First-principles data

Calculations on the gas-phase dissociative ionization e⁻ + SbH2Cl → SbH2 + Cl⁺ + 2 e⁻ with r²SCAN-D4//ωB97X-D3(BJ) (remark: not checked against measurements) yield a thermochemical threshold energy at 0 K of 16.23 eV.
With RPBE on rescaled r²SCAN geometries, we obtain for F trapped at a vacancy of Al in OsAl (Pm-3m) (F next to 2 Al, one Os atom moved from its own site to a site of Al) (remark: not checked against measurements; the lone vacancy reconstructs, with one Os atom moved from its own site to a site of Al) a binding energy of interstitial F to the vacancy (positive if they attract, without zero-point energy) of 3.18 eV and a binding energy of interstitial F to the vacancy (positive if they attract, with zero-point energy from r2SCAN) of 3.21 eV.
Calculations on thermal ALD of TaSi₂ on Si-terminated TaSi₂(101̄2) using Ta(N(CH₃)₂)5 followed by Si₂Cl₆ and then H₂ (doses: 10 Pa for 2 s then 100 Pa for 10 s then 100 Pa for 10 s, with 5 s purges) with a mean-field microkinetic model on RPBE//rev-vdW-DF2 (worse than guessing on published processes) (remark: this model missed its lab check; the model has no sink for the precursor's carbon, so any that stays limits growth; saturation is unsure, as dense layers rebuild the surface; no growth of TaSi2; that may be false, as this functional puts deposition too far uphill) yield a net Si growth per cycle (400 °C) of 0.00 atoms/nm² and a net Ta growth per cycle (400 °C) of 0.00 atoms/nm².
With r²SCAN, we obtain for an O atom (bonded to 1 Ga and 2 Zn; 3.18 Å from the defect) at an O vacancy (charge 0; the missing O was bonded to 2 In and 2 Zn; nearest metals Zn at 1.8 Å, In at 1.9 Å, Zn at 2.2 Å, In at 2.5 Å and In at 2.9 Å) in amorphous multicomponent oxide with In, Ga and Zn cations in a mole ratio of 2:1:2 (remark: not checked against measurements; a learned potential made the glass; it may ionize in a larger cell; with the core hole its sign may differ) an initial-state O 1s binding-energy shift (relative to its element's mean in the defect-free film) of 0.35 eV and an initial-state O 1s binding-energy shift (relative to the same atom without the defect) of -0.01 eV.
With r²SCAN+rVV10, we obtain for the reaction H* + H* → H2(g) (recombinative desorption) at two neighbouring top atoms (Ga-H and Ga-H) on hydrogen-covered GaN(0001) (0.75 ML H coverage, 1.05 nm² surface cell) a H-H distance at the transition state (a bond that the reaction forms) of 0.78 Å, a Ga-H distance at the transition state (a bond that the reaction breaks, shorter of two) of 2.40 Å, a Ga-H distance at the transition state (a bond that the reaction breaks, longer of two) of 2.41 Å and a lower bound on the transition state's imaginary frequency of 400 cm-1.
With r²SCAN with HSE06 band edges, we obtain for Co on Al's site in GaAl7N8 (Cm) (an ordered alloy, on the 2a site with 4 N neighbours at a mean 1.90 Å) (remark: this method missed its lab check on levels) a zero phonon line (electron capture at charge 0) of 2.84 eV, a relaxation energy (electron capture at charge 0) of 0.57 eV, a mean phonon energy (electron capture at charge 0) of 87 meV, a lower bound on the Huang Rhys factor (electron capture at charge 0) of 6.5, a classical barrier to nonradiative capture (electron capture at charge 0) of 2.28 eV and an emission width at 300 K (electron capture at charge 0) of 0.54 eV.
With HSE06 on r²SCAN geometries, we obtain for a Ga atom (bonded to 4 O; to 5 O without the defect; 2.48 Å from the defect) at an O vacancy (charge 0; the missing O was bonded to 3 Ga; nearest metals Ga at 1.5 Å, Ga at 1.6 Å, Ga at 2.5 Å, Ga at 3.3 Å and Ga at 3.3 Å) in amorphous form of Ga₂O₃ (remark: such values missed their lab check; a learned potential made the glass; the sign means little, as η is near 1) a quadrupole coupling C_Q of ⁷¹Ga of -18.7 MHz.
With ωB97M-V//ωB97X-D3(BJ), we obtain for the gas-phase dissociative ionization e⁻ + PdCpF → PdF + Cp⁺ + 2 e⁻ (remark: not checked against measurements; a ground state's spin is unsure) a thermochemical threshold energy at 0 K of 10.37 eV.
Calculations on gaseous TiI3 (name: titanium triiodide) with binary-encounter-Bethe (BEB) theory on Hartree-Fock orbitals with an ωB97M-V threshold (remark: not checked against measurements; its ionization threshold is unsure; Hartree-Fock's electronic state may differ from DFT's) yield an electron-impact ionization rate coefficient (Maxwellian electrons, kT = 2 eV) of 8.4e-16 m³/s, an electron-impact ionization rate coefficient (Maxwellian electrons, kT = 3 eV) of 6.4e-15 m³/s, an electron-impact ionization rate coefficient (Maxwellian electrons, kT = 5 eV) of 3.7e-14 m³/s and an electron-impact ionization rate coefficient (Maxwellian electrons, kT = 10 eV) of 1.6e-13 m³/s.
With HISS, we obtain for a chromium substitutional on zirconium (CrZr) in monoclinic zirconia (spin magnetic moments of 3 and 4 μB in charge states -1 and -2, respectively) (remark: this method missed its lab check) a transition level above valence band (-1/-2) of 4.80 eV and a transition level below conduction band (-1/-2) of 1.34 eV.
Calculations on the reaction acac* → CH3C(O)CHC(CH2)O* + H* on Rh(111) (acac: acetylacetonate) with harmonic transition-state theory on RPBE//rev-vdW-DF2 yield a log10 of the forward rate constant in s⁻¹ (200 °C) of 10.1, a log10 of the forward rate constant in s⁻¹ (300 °C) of 10.7, a log10 of the forward rate constant in s⁻¹ (400 °C) of 11.2 and a log10 of the backward rate constant in s⁻¹ (300 °C, per site at unit coverages) of 7.2.
Calculations on the reaction O-H* + GaMe3 → O-GaMe2* + CH4 (GaMe3 = trimethylgallium) at a full inhibitor layer of (dimethylamino)trimethylsilane (bound by SiMe3(NMe2) + H* → SiC3H9* + C2H7N; 2.7 per nm²), less one molecule per cell, on non-crystalline Al₂O₃ with 7.2 surface OH groups per square nanometer (in-plane cell area 1.11 nm², pressure of the gas 10 Pa) with transition-state theory on r²SCAN+rVV10 (remark: not checked against measurements; one patch of a glass that a learned potential made; the slab has a lower form; with estimated vibrations) yield a log10 of the rate constant of desorption of the gaseous product in s⁻¹ (250 °C) of 11.1 and a log10 of the reaction probability per collision (250 °C) of 0.0.
Calculations on Br substituting for one Al atom at a depth of 4.7 Å in Al-terminated θ-CuAl₂(001) with r²SCAN+rVV10 on rescaled rev-vdW-DF2 geometries (remark: the same calculation in rev-vdW-DF2 missed its lab check on pure metals) yield a substitution energy (Br taken from gaseous HBr minus ½ H2, Al returned to solid Al) of 2.43 eV.
Calculations on Al-doped rutile TiO₂ with 2 Al replacing Ti and 1 O vacancy per 8 formula units (film orientation: (101), in-plane lattice: clamped to IrO₂, space group: P1, configuration: lowest in energy found) with DD-PBE0 on r²SCAN+rVV10 geometries (remark: not checked against measurements) yield a theoretical band gap of 3.78 eV.
Calculations on the reaction LaF(g) + e⁻ → La⁺(g) + F⁻(g) + e⁻ with CCSD(T)//ωB97X-D3(BJ) (remark: not checked against measurements; an atom's spin-orbit lowering may be too small) yield a thermochemical threshold energy at 0 K of 8.94 eV.
With PBEsol ΔSCF on HSE06 geometries, we obtain for a Zr atom (bonded to 6 O at 2.08 to 2.56 Å; 1.7 Å from the defect's centre; 6.3 Å into the orthorhombic Hf0.5Zr0.5O2 from the interface) at an O vacancy (charge -2; 5.7 Å into the orthorhombic Hf0.5Zr0.5O2 from the interface) in a stack of layer of (100)-oriented o-Hf₀.₅Zr₀.₅O₂ with an amorphous SiO₂ underlayer (remark: atoms' shifts narrowly missed their lab check; one small model of the interface; the alloy is an ordered stand-in) a core-level Zr 3d binding-energy shift (relative to the mean line inside the orthorhombic Hf0.5Zr0.5O2 without the defect) of -2.00 eV, an initial-state part of the Zr 3d shift (relative to the mean line inside the orthorhombic Hf0.5Zr0.5O2 without the defect) of -1.02 eV and a final-state (screening) part of the Zr 3d shift (relative to the mean line inside the orthorhombic Hf0.5Zr0.5O2 without the defect) of -0.98 eV.
With ωB97X-D3(BJ), we obtain for gaseous Ti(NMe2)2(OH)2⁻ (doublet, anion of: bis(dimethylamido)dihydroxotitanium) a Hirshfeld charge on the Ti atom of 0.41 e, a Hirshfeld charge on each dimethylamido ligand of -0.37 e, a Hirshfeld charge on each hydroxo ligand of -0.34 e, a Hirshfeld spin population on the Ti atom of 0.89, a Hirshfeld spin population on each dimethylamido ligand of 0.03 and a Hirshfeld spin population on each hydroxo ligand of 0.03.
With r²SCAN on r²SCAN+rVV10 geometries, we obtain for a Ru atom (in C10H8Ru; bonded to 10 C, and to 2 Ir of the surface) of reacted RuCp2 (split into C10H8Ru (on Ir) and 2 × H (on Ir)) on clean (111) surface of iridium (adsorbate coverage of 0.98 per nm²) (remark: other products may be lower) a Bader charge of Ru (ground state) of 0.64 e, a Bader charge of Ru (with the core hole, counting its charge) of 0.35 e and an adsorbate's gain of Bader electrons with the core hole (which overstates the charge transfer) of 0.87.
Calculations on the gas-phase dissociative ionization e⁻ + Ru(acac) → Ru⁺ + acac + 2 e⁻ (acac: acetylacetonato) with r²SCAN-D4//ωB97X-D3(BJ) (remark: not checked against measurements; a ground state's spin is unsure; an atom's spin-orbit lowering may be too small) yield a thermochemical threshold energy at 0 K of 10.92 eV.
Calculations on the elementary step CH₃CH* + O* → CH₃C* + OH* on Mo(110) with r²SCAN+rVV10//rev-vdW-DF2 (remark: the same calculation in rev-vdW-DF2 missed its lab check) yield an activation barrier from the separately adsorbed reactants of 1.16 eV.
With DD-PBE0, we obtain for interstitial H in amorphous In-Zn-O with an In/Zn atomic ratio of 5/1 (model 3 (174 atoms/cell), Fermi level at EC, reservoir ½H₂) (remark: a learned potential made the glass; not checked against measurements; includes a lasting rearrangement of the glass) a formation energy at the most stable site (charge -1, as a hydroxyl beside two trapped electrons) of -1.03 eV.
Calculations on dissociative electron attachment to gas-phase AsBr₂ yielding AsBr⁻ + Br with ωB97M-V//ωB97X-D3(BJ) (remark: not checked against measurements) yield a thermochemical threshold energy at 0 K of 1.12 eV.
Calculations on the etch step (*Si)3SiH + H2O(g) + H2O(g) → (*Si)3Si(OH) + H2(g) + H2O(g) (H2O replacing H, with a second H2O as the proton's relay) on Si(111), with one H on each top Si atom (1.15 nm² cell) with RPBE//r²SCAN+rVV10 (remark: r2SCAN+rVV10 missed its lab check on barriers) yield an activation barrier (from the adsorbed state) of 1.44 eV, a transition-state energy (relative to the separated reactants) of 1.48 eV, a reverse barrier (from the adsorbed products) of 1.92 eV and an overall barrier (largest rise from any state to a later one, desorption included) of 1.48 eV.
Calculations on the reaction ZrCl₂(g) → ZrCl(g) + Cl(g) with PBE0-D3(BJ)//ωB97X-D3(BJ) (remark: not checked against measurements; a ground state's spin is unsure) yield a bond dissociation energy at 0 K of 5.26 eV.